* gallium monoarsenide, Va_{Ga}-H_{i} associate, charge -2, atom: As with 1 H at 1.51 Å and 3 Ga at 2.45 Å, 1.5 Å from the defect: PBEsol ΔSCF on r2SCAN geometries (remark: such values missed their lab check; one k-point can split like atoms by about 0.3 eV) As 3d core-level shift relative to the perfect crystal -0.12 eV